Computed values

## InAuSn in F-43m, #216
HSE06 results
frequency of the lowest Γ-point optical mode (negative values denote imaginary frequencies): 110.6 cm^-1

## InGa4AlSb6 in P3m1, #156
PBEsol results
frequency of the lowest Γ-point optical mode (negative values denote imaginary frequencies): 26.60 cm^-1